Computed values

According to PET-OMat-S (machine-learned potential), the (001) CaSnF6 surface in Fm-3m, no. 225 (12.7 Å film) has a surface energy of 0.31 J/m2.
According to PBEsol, a N_O center (site 1 of 2) in Na5NpO6 in C2/m, no. 12 (1 in 18) has a net spin moment of the cell of 1 μB and a largest spin moment on one atom of 0.310 μB.